Task: estimate the HSE06@PBE result for W4SSe7 (Pm) (+1% biaxial strain in the (001) plane).
Answer: computed lowest direct band-gap energy E_dir 1.606 eV

Task: estimate the PBEsol result for B2NP (P3m1) (remark: without LO-TO splitting).
Answer: highest phonon wavenumber at q = 0 (without LO–TO splitting) 977 cm⁻¹